Computed values

Task: estimate the r2SCAN result for CTGS (P321).
Answer: G-modulus 41 GPa and elastic modulus (E) 110 GPa